First-principles data

## adsorbed MoO₂Cl₂ on the distorted bare c-TaN(100) surface, molecularly adsorbed at 0.65 per nm²
r2SCAN+rVV10 results
remark: the thin slab distorts; the surface is metastable, as it has a lower form
shortest bond from adsorbate Cl to surface Ta: 2.51 Å
shortest bond from adsorbate Mo to surface N: 2.13 Å
shortest bond from adsorbate O to surface Ta: 1.90 Å
largest change in Mo-Cl bond length on adsorption: 0.331 Å
largest change in Mo-O bond length on adsorption: 0.275 Å